Formula & Symmetry & Case & Functional & Remark & Result \\
\hline
C3H20N4S10 & Fmm2 & at 0.5 GPa & rVV10 & - & volume 13.2 Å³/atom \\
Ta2W5 & C2/m & +1% biaxial strain in the (001) plane & PBEsol & - & volume 16.3 Å³/atom \\
HfSSe & - & two-dimensional crystal & PBEsol & doubtful & electron affinity 5.64 eV \\
orthorhombic SnIn2La6Ge & F222, No. 22 & - & SevenNet-0 (machine-learned potential) & - & formation energy -0.58 eV atom⁻¹ \\